r2SCAN+rVV10 run on Ga1 Lu1 O1 Y6 (space group F-43m) (remark: doubtful: it includes the strain energy of another functional's geometry) finished: energy of mixing ΔE_mix (reference states: Y6Ga2O and Y6Lu2O, both in space group Fm-3m) = 28.90 meV atom⁻¹